{"compound": "gas-phase silylation WH2Cp2 + Si2Cl6 → WH(SiCl3)Cp2 + SiHCl3", "method": "ωB97X-D3(BJ)", "reacting W-H bond length in reactant 1 [angstrom]": 1.70, "W–H Mayer bond order in the first reactant (reacting bond)": 0.90, "Hirshfeld atomic charge on tungsten in reactant 1 [e]": 0.17, "length of the reacting Si–Si bond in the second reactant [angstrom]": 2.31, "Si-Si Mayer bond order (reacting bond, second reactant)": 0.90, "Hirshfeld partial charge on Si at the reaction site of the second reactant [e]": 0.24}
{"compound": "gas-phase ligand exchange between WH2Br3 and SiH4 to form WH3Br2 and SiH3Br", "method": "ωB97X-D3(BJ)", "r(W–H) for the bond formed in the first product [angstrom]": 1.68, "Mayer's bond order for the new tungsten-hydrogen bond in the first-listed product": 0.96, "Hirshfeld partial charge on the W atom of the first product [e]": 0.35, "r_Si–Br (new bond in product 2) [angstrom]": 2.21, "Mayer bond order between the newly bonded Si and Br atoms in the second product": 1.13, "net charge on Si in the second product from Hirshfeld population analysis [e]": 0.31}